Calculated properties

Compound & Space group & Case & Functional & E_surf [J/m^2] \\
\hline
CdHgS2 & P3m1 & (11-20) surface, 6.2 Å film & PW91 & 0.3 \\
PdCdO3 & Cc & (010) surface, 7.1 Å film & SevenNet-l3i5+D3(BJ) (machine-learned potential) & 0.6 \\